Calculated properties

| crystal | symmetry | method | remark | ΔE_mix vs. P4/mmm Sr6PbSnO2 and P4/mmm Ba6PbSnO2 [meV/atom] |
|---|---|---|---|---|
| Ba5SrPbSnO2 | P4/mmm | PBE | doubtful: it includes the strain energy of another functional's geometry | 6.319 |